At the DFT (PBEsol) level, Sn substituting for Sb in a sheet of LiSbSe2 (under +1% of biaxial strain in its plane, 12.5% Sn) (remark: doubtful: the k-mesh, or the interpolation on it, may be too coarse) shows an out-of-plane distance between the outermost atoms of 8.758 angstrom and a mean separation between the doped site and its nearest neighbour (NN) of 2.576 angstrom.

At the r2SCAN+rVV10 level, Cr2ReMoO12 (space group Pm) shows a calculated VBM–CBM gap of 0.00 eV.

At the DFT (PBE) level, a (11-20)-oriented surface of ordered AlP0.75As0.25 (space group R3m) (7.9 Å film) shows a surface energy per unit area of 0.82 J/m2.

At the r2SCAN meta-GGA level, InGaO3 (space group R3c) shows a shear modulus (VRH average) of 81.57 GPa, a VRH-averaged elastic modulus E of 213.6 GPa, a C11 of 347.2 GPa, a C12 of 167.3 GPa, a C13 of 108.0 GPa and a C33 of 254.4 GPa.

At the MACE-MPA-0 (machine-learned potential) level, In3Ga3AsP5 (space group Cm) shows a shear modulus (VRH average) of 31.65 GPa, a VRH-averaged elastic modulus E of 81.91 GPa, a maximum zone-centre phonon frequency ω_max of the modelled cell of 342.8 1/cm and an energy of mixing ΔE_mix (reference states: InGaAs2 and InGaP2, both in space group R3m) of 7.696 meV atom⁻¹.

According to DFT (PBE), a (100)-oriented surface of titanium orthosilicate (TiSiO4) (space group C2/m) (8.9 Å film) has a calculated VBM–CBM gap of 1.39 eV.

According to MACE-MPA-0 (machine-learned potential), a (101)-oriented surface of bismuth oxysulphide (Bi2O2S) (space group I4/mmm) (10.9 Å film) has a surface energy per unit area of 0.33 J/m2.

According to DFT (PBEsol), Ge7Si5 (space group P3m1) has a C33 of 186.6 GPa, a C44 of 43.53 GPa, a VRH Poisson's ratio of 0.220 and a HV (empirical estimate) of 8.318 GPa.

According to DFT-LDA, a free-standing 2D crystal of tungsten sulfide selenide (WSeS) (space group C2/m) (2 layers) has an E_vac − E_CBM of 4.01 eV.

At the r2SCAN meta-GGA level, a neutral P-on-Se antisite (3-fold site) in a sheet of AgP2BiSe6 (30-atom cell) (remark: doubtful: the moment doesn't fit the electron count, so bands are partly filled on this k-mesh) shows a calculated largest spacing between adjacent energy levels near the Fermi level of 1.351 eV and a calculated energy gap between occupied and unoccupied states of 0.000 eV.

At the PET-OMat-S (machine-learned potential) level, ordered LiCl0.75Br0.25 (space group R-3m) shows a bulk modulus K of 29 GPa.

According to PET-MAD-S 1.6 (machine-learned potential), TaNbAsP (space group Imm2) has a bulk modulus K of 163 GPa.